Formula  Space group  Method  Remark  Result
In4Pt4Sc3  Immm  r²SCAN  -  avg. Bader vol. (Sc) 11.3 Å^3; avg. Bader vol. (Pt) 25.9 Å^3; avg. Bader vol. (In) 19.9 Å^3
Ge2Nb  Fddd  r²SCAN  -  avg. Bader vol. (Nb) 14.8 Å^3; avg. Bader vol. (Ge) 17.1 Å^3
KLiO3Pu  P21/m  r²SCAN  -  magnetic polarization J 0.49 T
ordered Ba0.5Ca0.5B6  Fm-3m  r²SCAN  -  Fermi-level density of states 0.011 per eV per atom
GeInO3  C2/c  r²SCAN  -  elastic shear modulus 36.5 GPa; Young's modulus (Y) 97.4 GPa; Poisson ratio 0.33; ρ_calc 5.66 g cm⁻³; bulk modulus B 97.3 GPa; Ranganathan–Ostoja-Starzewski anisotropy index 0.73
K3O9U2Y  P-3m1  r2SCAN shifted to the HSE06 gap  -  long-wavelength index of refraction 1.98; electronic dielectric constant 3.92; RI at 589 nm 2.04; optical anisotropy Δn in the long-wavelength limit 0.007; refractive-index anisotropy at 589 nm 0.009; reciprocal dispersive power 24
B2PdRh3  Pm  r²SCAN  -  avg. Bader vol. (Rh) 15.0 Å^3; avg. Bader vol. (Pd) 15.0 Å^3; avg. Bader vol. (B) 6.3 Å^3
Mg10SrZn2  Fmmm  r²SCAN  -  unscreened Drude plasma frequency ħω_p 4.82 eV; lowest principal unscreened plasma frequency 4.32 eV; lowest plasmon energy ħω_pl 10.77 eV; plasmonic figure of merit −ε′/ε″ at 633 nm 1.5; α_s (opaque sample) 18 %; daylight transmittance of a 10 nm film 22 %
AuBaSn  Imm2  r²SCAN  -  stiffness coefficient c11 101 GPa; stiffness coefficient c12 29.9 GPa; stiffness coefficient c13 33.5 GPa; stiffness coefficient c22 60.2 GPa; stiffness coefficient c23 33.6 GPa; stiffness coefficient c33 77.3 GPa
Cl6HgTl2Zn  C2/m  r2SCAN+rVV10  -  enthalpy of formation -1.2 eV atom⁻¹
CaF8Pd2  C2/m  r²SCAN  -  cell volume per atom 14 Å³ per atom
La2MgO6Ti  C2/m  r²SCAN  -  electron effective mass 2.50 m_e
AgGaSr  P-6m2  r²SCAN  -  elastic shear modulus 19.3 GPa; Young's modulus (Y) 50.6 GPa; Poisson ratio 0.31; ρ_calc 5.70 g cm⁻³; bulk modulus B 40.3 GPa; Ranganathan–Ostoja-Starzewski anisotropy index 0.65
C7H6ClNO  P21/c  r2SCAN+rVV10  -  minimum H–O interatomic distance 0.99 Å; minimum C–H interatomic distance 1.08 Å; minimum C–N interatomic distance 1.28 Å; closest C–C contact distance 1.38 Å; minimum C–Cl interatomic distance 1.74 Å
Tb2ReB6  Pbam  r²SCAN  metallic, and in good metals electrons carry most of the heat  B/G ratio 1.12; longitudinal sound velocity 6.97 km s⁻¹; shear-wave speed c_s 4.45 km s⁻¹; average sound velocity 4.89 km s⁻¹; θ_Debye 656 K; minimum phonon thermal conductivity 1.8 W/(m K)
Gd3BiRu4O14  R-3m  r²SCAN  -  cell volume per atom 12 Å³ per atom
Sc2Ni  C2/m  r²SCAN  -  magnetic polarization J 0.11 T; spin polarisation at the Fermi level 33 %
Bi2Pd6Si  Immm  r²SCAN  -  absorption cross section per unit volume of a small sphere in water from 400 to 700 nm 19 μm²/μm³; absorption cross section per unit volume of a small sphere in water from 700 to 1350 nm 4.6 μm²/μm³
FeNi2  Pnma  r²SCAN  -  Fermi-level density of states 0.55 per eV per atom
Al14Mg13  Im-3m  r²SCAN  -  Fermi-level density of states 0.35 per eV per atom
Pd3S4Sm  Pm-3n  r²SCAN  -  interband part of Im ε(ω) at a photon energy of 3 eV 9.4; interband part of Im ε(ω) at a photon energy of 5 eV 8.0
MgPd4Pt4  I4/mmm  r²SCAN  -  mean net atomic charge of Mg from Bader analysis 1.64 e; mean net atomic charge of Pd from Bader analysis -0.13 e; mean net atomic charge of Pt from Bader analysis -0.28 e
LiN2V  Pna21  r2SCAN shifted to the HSE06 gap  -  long-wavelength index of refraction 2.84; electronic dielectric constant 8.07; RI at 589 nm 3.24; optical anisotropy Δn in the long-wavelength limit 0.175; refractive-index anisotropy at 589 nm 0.199; direct optical absorption onset E_onset at 1 μm⁻¹ 2.69 eV
K3O6SbSr2  C2/m  r2SCAN shifted to the HSE06 gap  -  direct optical absorption onset E_onset at 1 μm⁻¹ 4.40 eV; calculated blueshift of the absorption onset from the bandgap 0.39 eV; direct optical absorption onset E_onset at 10 μm⁻¹ 5.15 eV; α_direct at λ = 589 nm 0.00 per μm; theoretical maximum power conversion efficiency of a 0.5 μm thick solar cell from direct absorption 0.0 %